crystal, system, functional, remark, ΔG° at 25 °C [kJ/mol]
"aqueous conversion of [Sc(C6H5O7)(H2O)4] (distorted pentagonal bipyramidal, singlet, ligand bound by 1 alcohol O and 2 carboxyl O, protonated at carboxyl O) to [Sc(C6H5O7)(H2O)5] (square antiprismatic, singlet, ligand bound by 1 alcohol OH and 2 carboxyl O, protonated at coordinated alcohol O)", "balanced by liquid water; ligand, in any protonation state: citrate", r²SCAN-D4/SMD//B3LYP-D4 with no outer waters, not checked against measurements, 27.9
"aqueous conversion of [Ti(C3H2O4)(H2O)4]⁺ (octahedral, doublet, ligand bound by 2 carboxyl O) to [Ti(C3H3O4)(OH)(H2O)3]⁺ (octahedral, doublet, ligand bound by 2 carboxyl O, protonated at carboxyl O)", "balanced by liquid water; ligand, in any protonation state: malonate", ωB97M-V/SMD//B3LYP-D4 with no outer waters, not checked against measurements, 12.4
"aqueous conversion of [Mn(C2H5O7P2)(OH)(H2O)3]⁻ (octahedral, quintet, ligand bound by 2 phosphoryl O, protonated at alcohol O and phosphoryl O) to [Mn(C2H6O7P2)(OH)2(H2O)2]⁻ (octahedral, quintet, ligand bound by 2 phosphoryl O, protonated at alcohol O and phosphoryl O ×2)", "balanced by liquid water; ligand, in any protonation state: 1-hydroxyethane-1,1-diphosphonate", ωB97M-V/SMD//B3LYP-D4 with no outer waters, not checked against measurements, -1.1
"the aqueous conversion of [Zr(C4H5NO4)(OH)2(H2O)2] (pentagonal bipyramidal, singlet, ligand bound by 1 amine N and 2 carboxyl O) to [Zr(C4H5NO4)(OH)2(H2O)] (octahedral, singlet, ligand bound by 1 amine N and 2 carboxyl O)", "balanced by liquid water; ligand, in any protonation state: iminodiacetate", r²SCAN-D4/SMD//B3LYP-D4 with no outer waters, not checked against measurements, 9.5
"aqueous conversion of [Ce(NO3)(H2O)7]²⁺ (capped square antiprismatic, doublet, ligand bound by 2 O) to [Ce(NO3)(H2O)6]²⁺ (dodecahedral, doublet, ligand bound by 2 O)", "balanced by liquid water; ligand, in any protonation state: nitrate", ωB97M-V/SMD//B3LYP-D4 with no outer waters, not checked against measurements, 3.3
"the aqueous conversion of [Zn(C2H3O2)3(H2O)3]⁻ (octahedral, singlet, ligand bound by 3 carboxyl O) to [Zn(C2H3O2)3(H2O)2]⁻ (trigonal bipyramidal, singlet, ligand bound by 3 carboxyl O)", "balanced by liquid water; ligand, in any protonation state: acetate", ωB97M-V/SMD//B3LYP-D4 with no outer waters, not checked against measurements, -6.5
"aqueous conversion of [Cu(C3H4N2)3(H2O)2]²⁺ (square pyramidal, doublet, ligand bound by 3 ring N, protonated at ring N ×3) to [Cu(C3H4N2)3(H2O)3]²⁺ (octahedral, doublet, ligand bound by 3 ring N, protonated at ring N ×3)", "balanced by liquid water; ligand, in any protonation state: imidazole", ωB97M-V/SMD//B3LYP-D4 with no outer waters, not checked against measurements, 5.7
"aqueous conversion of [TiCl3(OH)(H2O)2]⁻ (octahedral, doublet) to [TiCl3(OH)(H2O)]⁻ (trigonal bipyramidal, doublet)", balanced by liquid water, PBE0-D3(BJ)/SMD//B3LYP-D4 with no outer waters, not checked against measurements, 5.9